Calculated properties

orthorhombic V2TaSi [Ama2] was studied in DFT (r2SCAN), where its volumetric mass density equals 9.13 g/cm^3, its crystal binding energy relative to isolated atoms equals 5.89 eV per atom and its total density of states (TDOS) at EF equals 1.00 per eV per atom. Within DFT (r2SCAN), LiRu2Sn [Fm-3m] is found to have a volumetric mass density of 9.23 g/cm^3, an energy relative to competing phases of 254 meV per atom, a crystal binding energy relative to isolated atoms of 4.29 eV per atom and a total density of states (TDOS) at EF of 1.02 per eV per atom. CsLiPtS2 [Fmmm] was studied in r2SCAN+rVV10, where its volumetric mass density equals 5.67 g/cm^3, its energy relative to competing phases equals 118 meV per atom and its crystal binding energy relative to isolated atoms equals 3.95 eV per atom. Within DFT (r2SCAN), PbFCl-type EuOCl [P4/nmm] is found to have a volumetric mass density of 6.33 g/cm^3, a crystal binding energy relative to isolated atoms of 5.00 eV per atom and a total density of states (TDOS) at EF of 0.24 per eV per atom. In the lab, it shows a density of 6.42 g/cm³. Within r2SCAN+rVV10, RaCa2Bi2 [P-3m1] is found to have a volumetric mass density of 5.77 g/cm^3, an energy relative to competing phases of -28 meV per atom and a crystal binding energy relative to isolated atoms of 3.33 eV per atom. Within DFT (r2SCAN), hexagonal Ni3ScB2 [P6/mmm] is found to have a volumetric mass density of 6.52 g/cm^3, an energy relative to competing phases of 52 meV per atom, a crystal binding energy relative to isolated atoms of 5.57 eV per atom and a total density of states (TDOS) at EF of 0.60 per eV per atom. RbAlPCl7 [R3] was studied in DFT (PBE), where its volumetric mass density equals 1.66 g/cm^3, its energy relative to competing phases equals 33 meV per atom and its crystal binding energy relative to isolated atoms equals 3.13 eV per atom. ScAlSi [Cmmm] was studied in DFT (r2SCAN), where its volumetric mass density equals 3.28 g/cm^3, its energy relative to competing phases equals 173 meV per atom, its crystal binding energy relative to isolated atoms equals 4.54 eV per atom and its total density of states (TDOS) at EF equals 0.53 per eV per atom.